DFT results

Q: What does HLE17 give for ZnCo$_{3}$Mn$_{2}$ (No. 164)?
A: The calculated band gap is 0.00 eV.